We ran LAK ΔSCF on r2SCAN geometries on an added Al atom (bonded to 1 O at 1.95 Å and 8 W at 2.65 to 3.18 Å; in the electrode's outer plane) at Al on W's site (in the electrode's outer plane) in a stack of W(110)–amorphous Al₂O₃–W(110) junction with O added at an areal density of 6.2 nm⁻² (remark: atoms' shifts narrowly missed their lab check; one small model of the interface; the stack has a lower, rebuilt form; includes a wider rearrangement of the stack; the shift's zero is unsure by a few tenths of an eV; the frozen core made Al's shifts 12% off in test molecules) and found that its ΔEB(Al 2p) relative to the mean EB 3 to 5.5 Å from the metal in amorphous Al₂O₃ without the defect is -2.76 eV.